Sc<sub>2</sub>InAlN<sub>4</sub> [P4/mmm] by PBEsol -> V/N 11.0 Å³/atom